Simulation summary

Calculations on Ce2PbAt2 [P-3m1] with r²SCAN+rVV10 yield a distance to the next valence band of its spin of 0.00 eV.